DFT results

At the hybrid DFT (HSE06) level, InGaZrBr₆ (space group P3̄1c, #163) shows a computed band gap of 2.25 eV. At the DFT (r2SCAN) level, ZrTi4Cu (space group P4/mmm) shows a states at the Fermi level of 0.87 per eV per atom. According to DFT (r2SCAN), BaRhInGe (space group P4/nmm, #129) has an electrons per atom (filled shells, In 5p) of 2.2, a band centre from the Fermi level (filled shells, In 5p) of -2.37 eV, an electrons per atom (filled shells, Ge 4s) of 1.6, a band centre from the Fermi level (filled shells, Ge 4s) of -8.85 eV, an electrons per atom (filled shells, Ge 4p) of 3.1 and a band centre from the Fermi level (filled shells, Ge 4p) of -2.99 eV. According to DFT (r2SCAN), Ba₃Nb₄O₁₂ (space group Im3̄m, #229) has an interband ε2 (3 eV) of 0.02 and an interband ε2 (5 eV) of 4.9. According to r2SCAN+U, MgInMoF₆ (space group P3̄1c, #163) has a computed least direct gap of 3.89 eV. At the r2SCAN+U level, Ni₁₃Al₄Sb₂Si₂O₂₈ (space group C2/m, #12) shows a nearest neighbours (Si–O) of 1.60 Å, a nearest neighbours (Al–O) of 1.74 Å, a nearest neighbours (Ni–O) of 1.93 Å and a nearest neighbours (Sb–O) of 1.99 Å. At the DFT (r2SCAN) level, Ta₃CrAl₂C (space group Fd3̄m, #227) shows a computed band gap of 0.00 eV. At the r2SCAN+rVV10 shifted to the HSE06 gap level, Fr₅AuPoO₂ (space group P4/mmm, #123) shows a computed onset above band gap of 0.90 eV, an onset of direct absorption at 10 per μm of 3.17 eV, a direct absorption at 589 nm of 0.035 per μm and an efficiency of an ideal solar cell 0.5 μm thick by direct absorption of 7.5 %. According to DFT (r2SCAN), Ba8RhPdAg2 (space group P2/m) has a formation energy of -0.26 eV/atom. At the DFT (r2SCAN) level, CaMnB₄ (space group Cmmm, #65) shows a quadrupole coupling size (Mn) of 32.6 MHz and a highest NQR line (Mn) of 9.75 MHz. According to DFT (r2SCAN), Na₂CdSnO₄ (space group P2/m, #10) has a computed least direct gap with spin-orbit coupling of 1.86 eV. At the DFT (r2SCAN) level, Gd2B3C2 (space group Cmmm) shows a plasma frequency of 3.57 eV, a rms Fermi velocity of 5.18 ×10⁵ m/s, a resistivity times mean free path of 21.9 ×10⁻¹⁶ Ω m², a lowest plasma frequency of 3.28 eV, a highest plasma frequency of 3.80 eV and a resistivity times mean free path along best axis of 19.1 ×10⁻¹⁶ Ω m².